Computed values

We ran PBE+D3(BJ) on MgZnCd2Se4 (magnesium zinc cadmium selenide) in Pm ((1+1) SL) and found that its calculated band gap is 0.98 eV.

We ran PBE+D3(BJ) on an isolated sheet of indium sulfide (In2S3) and found that its electron affinity is 5.77 eV.